NbLuO4 (space group I41/amd) by PBEsol -> heat of formation -3.19 eV atom⁻¹
GaAu4La2Sb (space group R-3m) by PW91 (remark: doubtful: it includes the strain energy of another functional's geometry) -> heat of formation -0.64 eV atom⁻¹
BiSbS3 (space group Cm) by PET-MAD-S 1.6 (machine-learned potential) (remark: doubtful: it includes the strain energy of another functional's geometry) -> heat of formation -0.31 eV atom⁻¹
NaAgClBr (space group R3m) by PBE+D3 -> heat of formation -1.24 eV atom⁻¹
CuPO2 (space group P4mm) by SevenNet-l3i5 (machine-learned potential) -> heat of formation -0.42 eV atom⁻¹
Au7Pd (space group Cmmm) by PBE (remark: doubtful: it includes the strain energy of another functional's geometry) -> heat of formation -0.03 eV atom⁻¹
Ga4Al2N3Sb3 (space group Cm) by rSCAN (remark: doubtful: it includes the strain energy of another functional's geometry) -> heat of formation -0.23 eV atom⁻¹
VSc7 (space group P-6m2) by PBEsol -> heat of formation 0.13 eV atom⁻¹
MoVN2 (space group P3m1) by PET-OMat-S (machine-learned potential) -> heat of formation -0.83 eV atom⁻¹
WS3 (space group P4/ncc) by r2SCAN (remark: doubtful: it includes the strain energy of another functional's geometry) -> heat of formation -0.39 eV atom⁻¹
ZrWSe2Te2 (space group P3m1) by PBE (remark: doubtful: it includes the strain energy of another functional's geometry) -> heat of formation -0.58 eV atom⁻¹
ScYO3 (space group Pm-3m) by WC (remark: doubtful: it includes the strain energy of another functional's geometry) -> heat of formation -3.38 eV atom⁻¹